Computed values

Crystal, Space group, Case, observed, Theory, Remark, Debye temperature (elastic) [K]
rock-salt NdSe, Fm-3m, -, -, r²SCAN, -, 233.5
Nb2SiN, P4/mmm, -, -, GGA-PBEsol, -, 532.9
4H-Si, P63/mmc, -, "Si (Fd-3m): Debye temperature 649 K (0 K, from elastic constants)", r²SCAN, -, 659.3
rhombohedral lithium bismuthate, R3c, -, -, GGA-PBEsol, -, 431.9
Ni, Fm-3m, -, Debye temperature 450 K (low-temperature value), LDA, -, 534.6
orthorhombic Al₃PAs₂, Imm2, -, -, PET-OMAD-S (machine-learned potential), -, 399.3
monoclinic Ge₂HfN₄, Cc, -, -, GGA-PBEsol, -, 503.3
hexagonal ordered Si₀.₅Ge₀.₅, P-6m2, -, -, r²SCAN, -, 465.6
rhombohedral ordered Cd₀.₅Hg₀.₅Se, R3m, -, -, GGA-PBEsol, -, 159.1
wurtzite GaN, P63mc, -, Debye temperature 600 K (298 K), r²SCAN, -, 637.8
cubic hafnium diselenide, Pa-3, -, -, CHGNet 0.3.0+D3(BJ) (machine-learned potential), -, 213.1
tetragonal AgTl, P4/mmm, -, -, r²SCAN, doubtful: it relaxed to a cell whose proportions differ from the given one's by over 8%, 46.56
monoclinic ordered AlP₀.₅As₀.₅, Pm, -, -, GFN1-xTB (tight binding), -, 391.9
Mg3CdS3Se, Amm2, -, -, GGA-PBE, -, 281.4
tetragonal MgCdZn₆S₈, P-42m, -, -, GGA-PBE, -, 326.1
orthorhombic In₃Al₃AsSb₅, Pmm2, -, -, MACE-MPA-0+D3(BJ) (machine-learned potential), -, 218.7
orthorhombic ordered Ga₀.₅Al₀.₅As, Pmn2₁, -, -, PET-MAD-S 1.6 (machine-learned potential), -, 348.0
hexagonal ordered Ge₁.₅Sn₁.₅N₄, P-6, -, -, GGA-PBE, -, 414.6
hexagonal HfWN₂, P-6m2, -, -, vdW-DF-cx, -, 496.6
hexagonal cadmium telluride, -, Cmc2₁ starting structure, "CdTe (F-43m): Debye temperature 160.8 K (from elastic constants, limit T to 0 K)", PBEsol+D3(BJ), -, 145.5
hexagonal platinum silicide, P6₃/mmc, -, -, PET-OMAD-S (machine-learned potential), -, 292.0
Zr2CO, P4/mmm, -, -, GGA-PBEsol, -, 634.3
orthorhombic ordered Si₀.₅Sn₀.₅, Imm2, -, -, GFN1-xTB (tight binding), -, 229.0
rhombohedral Ge₇SeTe₆, R3, -, -, GGA-PBEsol, -, 240.9
orthorhombic Al₃PSb₂, Imm2, with the lattice vectors of Ga₃PSb₂, -, GGA-PBEsol, -, 330.6
Ga3AlAs3Sb, Pm, -, -, PET-OMat-S (machine-learned potential), -, 305.3
orthorhombic ordered Sn₀.₁Si₀.₄Ge₀.₅, Imm2, -, -, MACE-MPA-0 (machine-learned potential), -, 333.6
tetragonal ordered AlP₀.₅Sb₀.₅, P-4m2, -, -, GGA-PBE, -, 367.9
trigonal Zn₃S₂Te, P3m1, -, -, LDA, -, 286.7
tetragonal ordered Zr₀.₅Hf₀.₅N, P4/mmm, -, -, LDA, -, 588.9
CuAu-I-type GaAs₀.₅Sb₀.₅, -, -, -, r²SCAN, -, 302.5
orthorhombic KLiTa₂O₆, Cmmm, -, -, GGA-PBE, -, 563.5